Computed values

At the DFT-r2SCAN level, dissolved Sn in RhSi [Pnma] (rich limits set by the pure elements or spontaneous vacancies, ignoring other compounds) (remark: this method missed its lab check) shows a Q (V_Si mechanism, equilibrium, Rh-rich, from the most stable site) of 2.46 eV and an equilibrium E_a for Si-vacancy-assisted diffusion from the ground-state site, Si-rich of 4.15 eV.